{"formula": "low-density a-InGaZnO4 (ρ = 5.24 g/cm³)", "case": "O atom (bonded to 2 In, 1 Ga and 1 Zn; to 1 In, 1 Ga and 1 Zn without the defect; 2.86 Å from the defect) at an O vacancy holding two H (charge 0; as two H on metals; the missing O was bonded to 2 Ga and 1 Zn; nearest metals Ga at 1.7 Å, Ga at 1.9 Å, Zn at 3.4 Å, In at 3.9 Å and Ga at 4.1 Å)", "xc": "LAK on r2SCAN geometries", "remark": "such values missed their lab check; a learned potential made the glass", "C_Q (e²qQ/h) of ¹⁷O [MHz]": 3.26}